With r2SCAN+rVV10, we obtain for BaBAsS₄ (space group No. 62) a specific isochoric heat capacity cv at T = 298 K of 0.419 J/(g K).
Calculations on ordered Sr₀.₅Ca₀.₅As (space group No. 189) with r2SCAN + spin-orbit coupling (remark: The undoped crystal's own electrons and holes change the coefficient by 10 μV/K or more up to 10¹⁸ per cm³ at 300 K, up to 10¹⁹ at 600 K and up to 10²⁰ at 900 K, and the second set's often at heavier doping and lower temperature too. Those values, of which some even have their sign reversed, hang on the gap, and on giving electrons and holes the same relaxation time. r2SCAN usually makes a gap too narrow. HSE06 gives these bands a gap of 0.57 eV) yield an undoped electrical conductivity over relaxation time along the a axis at 300 K of 0.0068 ×10¹⁸ per Ω m s, an undoped electrical conductivity over relaxation time along the a axis at 600 K of 0.24 ×10¹⁸ per Ω m s, an undoped electrical conductivity over relaxation time along the a axis at 900 K of 0.92 ×10¹⁸ per Ω m s, an intrinsic electrical conductivity in the c direction divided by the relaxation time at 300 K of 0.055 ×10¹⁸ per Ω m s, an intrinsic electrical conductivity in the c direction divided by the relaxation time at 600 K of 2.0 ×10¹⁸ per Ω m s and an intrinsic electrical conductivity in the c direction divided by the relaxation time at 900 K of 8.4 ×10¹⁸ per Ω m s.